Calculated properties

Calculations on the antimony-vacancy pair (Sb_{Si}–V_{Si}) in diamond cubic Si in No. 227 with hybrid DFT (HSE06) yield an E(+/0) - E_VBM of 0.19 eV, an E_CBM - E(+/0) of 0.95 eV, an E(0/-) - E_VBM of 0.77 eV, an E_CBM - E(0/-) of 0.37 eV, an E(-/2-) - E_VBM of 1.12 eV and an E_CBM - E(-/2-) of 0.02 eV.